| Compound | Case | Method | Remark | ¹⁷O NMR quadrupolar coupling parameter C_Q [MHz] | EFG tensor asymmetry |
|---|---|---|---|---|---|
| underdense amorphous InGaZnO4 of density 4.75 g/cm³ | O atom (bonded to 1 In and 2 Zn; 3.83 Å from the defect) at an O vacancy holding one H (charge +1; as H on metal; the missing O was bonded to 1 In, 1 Ga and 2 Zn; nearest metals Zn at 1.7 Å, Zn at 1.9 Å, Ga at 2.2 Å, In at 2.5 Å and Zn at 3.1 Å) | r2SCAN meta-GGA | such values missed their lab check; a learned potential made the glass | -3.74 | 0.56 |